## alpha-Al2O3, Ru at the Al position, spin state with total moment 1 μB for defect charge -2 and 2 μB for defect charge -3, metastable form of the defect at charge -2
DFT (r2SCAN) results
remark: one charge is never the lowest (negative U); such energies were too low in their lab check
vertical defect-to-conduction-band transition energy, initial charge -3: 2.46 eV
vertical emission energy for radiative hole capture at charge state -3: 4.69 eV

## fluorinated (-111) facet of m-HfO2 carrying 18.3 F per square nanometre, reaction Hf(NMe2)* + 3 F* → Hf vacancy + HfF3(NMe2)(g) at a top Hf atom (originally bonded to already come out onto the surface, 6.3 Å from its site, and has 6 F), rebuilt surface geometry, in-plane cell area 1.31 nm²
rev-vdW-DF2//r2SCAN+rVV10 results
remark: not checked against measurements; the surface has many rebuilt forms, and lower ones may exist; the surface is metastable, as it has a lower form
desorption energy (E_des) of the etch product: 2.40 eV